Simulation summary

- PrVO4 in I41/amd: r²SCAN highest polar LO phonon frequency 951 1/cm
- orthorhombic Ti₂VO₆ in Pnnm, orthorhombic: r2SCAN+U energy above the convex hull 50 meV atom⁻¹, mass per unit volume 4.13 g/cm³
- hexagonal RuBr₃ in P6₃/mcm, hexagonal: r2SCAN+rVV10 computed band gap 0.0 eV
- tetragonal Ag₂BeSnS₄ in I-42m, tetragonal: r²SCAN frequency ω of the strongest infrared-active mode 447 1/cm, IIR of the strongest band 1247 km/mol, ΣI_IR 2677 km/mol, highest polar LO phonon frequency 557 1/cm
- triclinic Sb₂S₃ in P-1, triclinic, temperature: 300 K: r2SCAN+rVV10 ω at 50% κph accumulation 23 1/cm, ω at 90% κph accumulation 97 1/cm
- monoclinic FeB₄O₇ in P2₁/m, monoclinic: r2SCAN+U specific heat cv at 298 K 0.716 J/(g K)
- Na3Ir(NO2)6 in R-3m, electrons: r2SCAN with spin–orbit coupling (remark: The electrons are so heavy that they may hop rather than move in bands, which the calculation assumes) maximum power factor divided by relaxation time at 300 K 12 ×10¹⁰ W/(m K² s), maximum power factor divided by relaxation time at 600 K 9.9 ×10¹⁰ W/(m K² s), maximum power factor divided by relaxation time at 900 K 8.3 ×10¹⁰ W/(m K² s)
- tetragonal NH₄GaF₄ in I4/mcm, tetragonal, n-type carriers: HSE06 with spin–orbit coupling maximum power factor divided by relaxation time at 300 K 3.0 ×10¹⁰ W/(m K² s), maximum power factor divided by relaxation time at 600 K 8.4 ×10¹⁰ W/(m K² s), maximum power factor divided by relaxation time at 900 K 15 ×10¹⁰ W/(m K² s)
- tetragonal BiCu₃S₄ in I-42m, tetragonal: r²SCAN Fermi-level DOS including spin-orbit effects 0.56 per eV per atom
- Na2BaCuV2O8 in C2/c, at 300 K: r²SCAN cubic anharmonic force as a percentage of the harmonic force at classical thermal displacements 16, percentage contribution of four-phonon processes to the scattering of heat-carrying phonons 13, percentage of lattice thermal conductivity from wave-like tunnelling 28
- Sc3C4 in P4/mnc, at 300 K: r²SCAN ω at 50% κph accumulation 93 1/cm, ω at 90% κph accumulation 165 1/cm
- orthorhombic BaAl₂O₄ in P2₁2₁2₁, orthorhombic: r²SCAN refractive index for polarisation parallel to the a-axis 1.687, index of refraction for b-polarized light 1.692, refractive index nc (E ∥ c) 1.691; vs measured: BaAl2O4 (P63): refractive index 1.683 (at 589 nm)